Calculated properties

Calculations on the Nb<sub>2</sub>Ru(001) surface (I4/mmm) (film thickness 19.1 Å) with HSE06 (remark: doubtful: it includes the strain energy of another functional's geometry) yield an E<sub>surf</sub> of 3.65 J/m^2.

With rev-vdW-DF2, we obtain for the Y<sub>2</sub>S<sub>3</sub>(010) surface (Pnma) (film thickness 7.7 Å) (remark: doubtful: it includes the strain energy of another functional's geometry) an E<sub>surf</sub> of 0.98 J/m^2.

Calculations on the Nb<sub>8</sub>Au(101) surface (I4/mmm) (film thickness 12.7 Å) with PET-MAD-S 1.6 (machine-learned potential) yield an E<sub>surf</sub> of 2.37 J/m^2.

With PBEsol, we obtain for the PtBi<sub>2</sub>Se(11-20) surface (R-3m) (film thickness 4.0 Å) an E<sub>surf</sub> of 0.41 J/m^2.